Calculations on Rb₂ReI₆ (space group Fm-3m, cubic) with r2SCAN+rVV10 yield an energy of formation of -0.83 eV/atom.
Calculations on TlPaF₆ (space group P2/m, monoclinic) with HSE06 yield a calculated band gap of 4.48 eV.
With r2SCAN, we obtain for SrTiSiO₅ (space group C2/c, monoclinic) a shear modulus of 61 GPa and a Young's modulus of 159 GPa.
Calculations on Fe₂VO₄ (space group C2/m, monoclinic) (transition: Curie) with r2SCAN+U fit to orders, Monte Carlo yield a Curie temperature by the fit to orders of 369 K. Experimentally, Fe2VO4 (spinel, Fd-3m) has a Curie temperature of 440 K.
Calculations on CaAl₂Si₂ (space group P-3m1, trigonal) with r2SCAN+rVV10 yield a calculated band gap of 0.00 eV. As measured, it has a band gap of 0 eV (CaAl2Si2 type, a metal, no gap).
With r2SCAN+rVV10, we obtain for Ba₂AsCl (space group Fd-3m, cubic) an energy of formation of -2.03 eV/atom.
With r2SCAN, we obtain for CaLaNi₁₀ (space group Immm, orthorhombic) a net moment of 0.35 μB/atom.
With a test of r2SCAN+U's magnetic order (no splitting calculated), we obtain for CuMnO2 (space group C2/m) a mean altermagnetic splitting in HSE06 of 0.000 eV.
Calculations on HfCuSi2 (space group P4/nmm) with PBE yield a density of 8.08 g/cm³, an energy above competing phases of 2 meV/atom, a cohesive energy of 5.23 eV/atom and a states at Fermi level of 0.38 per eV per atom.
Calculations on WCoSi (space group Cmcm, orthorhombic) with r2SCAN yield a volume of 12.0 Å³/atom.
Calculations on SrCa₂UN₄ (space group Fmm2, orthorhombic) with r2SCAN yield a density of 6.10 g/cm³, an energy above competing phases of 35 meV/atom and a cohesive energy of 5.22 eV/atom.
With r2SCAN, we obtain for post-perovskite MgGeO₃ (space group Cmcm, orthorhombic) a density of 5.29 g/cm³, an energy above competing phases of 140 meV/atom and a cohesive energy of 5.03 eV/atom. Experiment gives MgGeO3 (ilmenite, R-3) a density of 4.97 g/cm³.
Calculations on LuMg₂AlTe₅ (space group R-3m, rhombohedral) with r2SCAN+rVV10 yield a volume of 29.8 Å³/atom.
Calculations on CsAlTi₂O₆ (space group P-1, triclinic) with r2SCAN+rVV10 yield a bulk modulus of 86 GPa.
Calculations on LiFe₃O₅ (space group P2₁, monoclinic) with PBE yield a volume of 13.2 Å³/atom.
With r2SCAN, we obtain for SrRuO₃ (space group Pnma, orthorhombic) a largest atomic moment of 1.13 μB, a magnetisation of 0.38 T, a size of the spin polarisation at Fermi level of 100 % and a lead of parallel spins over the best other order of 81 meV per magnetic atom. As measured, it has an ordered moment of 1.4 μB (perovskite, for Ru, neutron diffraction) and a saturation magnetisation of 0.201 T (orthorhombic perovskite, low-temperature value).
With r2SCAN+U, we obtain for CaIrO3-type Mn₂O₃ a calculated band gap of 0.44 eV. In experiments on Mn2O3 (ζ, perovskite, P-1), the band gap is 0.45 eV (direct).
Calculations on Nb₄SiTe₄ (space group Pbam, orthorhombic) with r2SCAN+rVV10 yield a volume of 26.3 Å³/atom.
With r2SCAN+D4, we obtain for GeAs (space group R3m, rhombohedral) a density of 5.33 g/cm³, an energy above competing phases of 101 meV/atom and a states at Fermi level of 0.15 per eV per atom. In experiments on GeAs (tetragonal high-pressure phase (distorted NaCl), quenched, I4mm), the density is 6.1 g/cm³ (X-ray density).
With HSE06, we obtain for PbAuSiTe₃ (space group C2/m, monoclinic) a calculated least direct gap of 1.31 eV.
With r2SCAN+U, we obtain for CaV₂O₅ (space group Pmmn, orthorhombic) a net moment of 0.00 μB/atom.
Calculations on FeCo₂Rh (space group Fm-3m, cubic) with r2SCAN yield a volume of 12.2 Å³/atom.
With r2SCAN, we obtain for PaIn₃ (space group Pm-3m, cubic) a net moment of 0.00 μB/atom.
Calculations on ScCrN2 (space group Fmmm) with r2SCAN+rVV10 yield an energy of formation of -1.59 eV/atom.